First-principles data

Compound	System	Theory	Remark	Intensity-weighted ⟨ν̃_harm⟩ [cm⁻¹]
OH-terminated amorphous InGaZnO4 (6.9 OH nm⁻²)	band of the C-C stretch of CH3 bonded to C (mixed with the rock of CH3 bonded to C; the lower in wavenumber of 2 such; 2 modes per cell) at the reacting site after the step O-H* + Si(OEt)4 → O-Si(OEt)3* + EtOH, 1.2 nm² supercell	rev-vdW-DF2	such values missed their lab check in r2SCAN+rVV10; one small patch, and a learned potential made the glass; the product may have lower forms	921